First-principles data

C2N3Ti8 [C2/m, monoclinic] by r²SCAN → r.m.s. velocity on the Fermi surface 2.72 10⁵ m/s, ħω_p,a 3.32 eV, b-axis plasma frequency 2.86 eV, c-axis plasma energy ħω_p 2.47 eV
BaOs4Sb12 [Im-3] by G₀W₀@r2SCAN → excited-electron lifetime at 2 eV from one-shot GW 15.6 fs, inelastic mean free path (IMFP) of 2 eV electrons from G₀W₀ 3.4 nm, inelastic mean free path (IMFP) of 5 eV electrons from G₀W₀ 1.9 nm, hot-hole lifetime at 2 eV (G0W0) 3.7 fs, G0W0 hole inelastic mean free path at 2 eV 1.1 nm
GeN2Y3 [P63/mmc, hexagonal] by r²SCAN → G-modulus 82 GPa, E-modulus 202 GPa
Tb4Se5 [I4/m] by anisotropic Eliashberg theory in r2SCAN → anisotropic Eliashberg Tc with the r2SCAN functional (incl. SOC correction, if any) 0.1 K
Cu2O4W [P-1, triclinic] by HSE06 → net magnetization 0.00 μB/atom
Sc4Zn [I4/mmm, tetragonal], wavelength: 633, thickness: 10 by PBEsol, for the best-conducting or the mean polarisation (remark: above a zero of ε1 at 1.86 eV that is too damped to count) → lowest plasmon energy for the most conductive or the average polarisation 12.84 eV
CuGeAsTe [R3m] by r²SCAN → volume 24.6 Å³/atom
InPd2Sn2 [P4/mbm, tetragonal] by r²SCAN → ρ 9.20 g/cm^3, E_compound − E_competing phases 219 meV per atom, E_coh per atom 3.67 eV per atom, total DOS at the Fermi energy 0.39 per eV per atom
BaMg3N4Ti [Cm, monoclinic] by r²SCAN → phonon thermal conductivity κph in the direction where it is highest, from the Boltzmann equation with r2SCAN at 300 K 11.60 W/(m K)
Fe2Ga3Mn4 [P-3m1, trigonal] by r²SCAN → principal plasma energy ratio ħω_p,mid/ħω_p,max 1, fraction of incident solar radiation absorbed by a flat surface 42 %, daylight transmittance at a film thickness of 10 nm 30 %, localised surface plasmon Q factor (−ε1/ε2) for 800 nm light 0.209, optical reflectivity at a wavelength of 800 nm 56 %, polarization contrast in reflectance at 800 nm 10 points
S2SeY2 [Immm, orthorhombic] by vdW-DF-cx → ρ 3.97 g/cm^3, E_compound − E_competing phases 52 meV per atom
AlO6Y3 [Cmc21, orthorhombic] by r²SCAN → MFP below which phonons contribute 50% of κ_lat at 300 K (r²SCAN, BTE) 41.1 nm, τ_4ph⁻¹/τ_tot⁻¹ for heat-carrying modes (r2SCAN-BTE, T = 300 K) 5.4 %